Pb3O2S (P-3m1) / DFT-PBEsol / volume: 19.7 Å³/atom